DFT results

r2SCAN+rVV10 predicts that SnCdNa2Te4 in I-4, tetragonal has a density of 4.41 g/cm³, an energy above competing phases of 38 meV/atom and a cohesive energy of 2.74 eV/atom.
r2SCAN+rVV10 gives ordered CsTe0.75Se0.25 in Cmmm, orthorhombic a density of 4.86 g/cm³, an energy above competing phases of 29 meV/atom and a cohesive energy of 2.76 eV/atom.
r2SCAN+rVV10 gives Zn11PdTe8Se4 in P1 a density of 5.77 g/cm³, an energy above competing phases of 80 meV/atom and a cohesive energy of 2.78 eV/atom.
r²SCAN gives Bi2Ca7S10 in P-1, triclinic a density of 3.63 g/cm³, an energy above competing phases of 49 meV/atom and a cohesive energy of 4.44 eV/atom.